Computed values

monoclinic FeAu3O6 in C2/m by r2SCAN+U → ρ 9.53 g/cm³
monoclinic Li2Al2Te3Se in C2 by hybrid DFT (HSE06) → computed bandgap 3.13 eV
triclinic C11H18N2Sn in P-1 by r2SCAN+rVV10 → C44 6.4 GPa, C55 4.8 GPa, C66 9.3 GPa, C14 0.2 GPa, C15 0.4 GPa, C16 -2.9 GPa
Sc5IrAl4 in P4/mmm, 193Ir Mössbauer spectrum by DFT (r2SCAN) → isomer shift at Ir nuclei with respect to a metallic Ir absorber 1.42 mm/s
monoclinic V3O4F2 in P2_1 by r2SCAN+U → hole eff. mass (b direction) 6.2 m_0, hole effective mass along [10−1] 6.3 m_0, effective hole mass 17° away from the [101] direction 22 m_0
triclinic InSn2VCl8 in P-1 by hybrid DFT (HSE06) → computed minimum direct band gap 2.24 eV, bandgap calculated with spin–orbit coupling (SOC) 2.18 eV
monoclinic Cs2NaLi3Sb2 in Pm by r2SCAN+rVV10 → energy above the convex hull 22 meV per atom, cohesive energy of the solid 2.29 eV per atom, ρ 3.49 g/cm³, heat of formation with spin-orbit effects included -0.648 eV per atom
orthorhombic SrMg2ZnF8 in Cmmm by DFT (r2SCAN) → B_0 89 GPa